Computed values

| formula | case | theory | remark | ionization potential [eV] |
|---|---|---|---|---|
| Al4S2SeTe | 2D sheet | DFT-r2SCAN | doubtful | 5.66 |
| Mo<sub>2</sub>WS<sub>6</sub> | two-dimensional (2D) nanosheet | revPBE | - | 5.75 |
| Bi<sub>2</sub>Te<sub>2</sub>S | two-dimensional (2D) nanosheet, +4% biaxial strain in its plane | DFT-PBEsol | - | 5.59 |
| Ga<sub>4</sub>N<sub>3</sub>Cl<sub>3</sub> | two-dimensional (2D) nanosheet, +2% uniaxial strain along a shortest lattice vector, other dimensions held | HSE06@PBE | doubtful | 7.53 |
| Mo<sub>4</sub>Se<sub>7</sub>S | two-dimensional (2D) nanosheet | DFT-PBEsol | doubtful | 5.34 |
| ZrPtS2Se2 | sheet | DFT-r2SCAN | doubtful | 6.10 |
| aluminum nitride | two-dimensional (2D) nanosheet | DFT-HSE06 | - | 6.14 |
| B2PN | sheet, +3% biaxial strain in its plane | AM05 | - | 5.26 |
| Sn<sub>3</sub>ZrS<sub>8</sub> | two-dimensional (2D) nanosheet, +0.75% uniaxial strain in its plane, at right angles to a shortest lattice vector | PBE0@PBE | - | 7.60 |
| SnPtTe4 | sheet | DFT-PBE | - | 4.23 |
| tin monoxide | two-dimensional (2D) nanosheet | DFT-PBE | - | 5.33 |
| Sn<sub>3</sub>GeSSe<sub>7</sub> | two-dimensional (2D) nanosheet, -1% biaxial strain in its plane | HSE06+D3(BJ) | doubtful | 6.32 |
| GeBi<sub>2</sub>Te<sub>4</sub> | two-dimensional (2D) nanosheet | DFT-PBE | - | 5.20 |
| Hf3S5Te | sheet | DFT-PBEsol | doubtful | 5.12 |
| gallium telluride | two-dimensional (2D) nanosheet | r2SCAN+D3(BJ) | - | 5.52 |
| LaOBiS<sub>2</sub> | two-dimensional (2D) nanosheet, +1% biaxial strain in its plane | r2SCAN+rVV10 | - | 5.51 |
| SnPbCl<sub>4</sub> | two-dimensional (2D) nanosheet, +4% uniaxial strain along a shortest lattice vector, other dimensions held | DFT-PBEsol | - | 6.60 |
| SnS | sheet, +0.8% uniaxial strain along a shortest lattice vector | DFT-PBEsol | - | 4.49 |
| tin monoselenide | two-dimensional (2D) nanosheet | DFT-r2SCAN | doubtful: it relaxed to a cell whose proportions differ from the given one's by over 8% | 4.79 |
| hafnium diselenide | two-dimensional (2D) nanosheet, on the lattice of HfS2 | DFT-PBE | - | 5.23 |
| GaInSe<sub>2</sub> | two-dimensional (2D) nanosheet | DFT-PBEsol | doubtful | 5.89 |
| SnSSe | two-dimensional (2D) nanosheet | HSE06@PBE | doubtful | 6.44 |
| zirconium disulfide | two-dimensional (2D) nanosheet | DFT-r2SCAN | - | 6.81 |
| GaN | sheet | HSE06@PBE | - | 6.20 |
| indium monoselenide | two-dimensional (2D) nanosheet | PBE0@PBE | - | 6.74 |
| Sb<sub>2</sub>Se<sub>2</sub>Te | two-dimensional (2D) nanosheet, +3% biaxial strain in its plane | DFT (LDA) | - | 5.76 |
| CdMgBr<sub>4</sub> | two-dimensional (2D) nanosheet | DFT-PBE | - | 7.23 |
| HfS2 | sheet | MS2 | - | 6.63 |
| IrMoSe4 | sheet | DFT-PBEsol | - | 4.60 |
| TiPbBr<sub>6</sub> | two-dimensional (2D) nanosheet, +3.2% uniaxial strain along a shortest lattice vector, other dimensions held | DFT-PBE | - | 6.64 |
| MoWTe<sub>4</sub> | two-dimensional (2D) nanosheet, +2.4% biaxial strain in its plane | DFT-PBE | - | 4.91 |
| PtSSe | sheet | DFT-HSE06 | doubtful | 6.99 |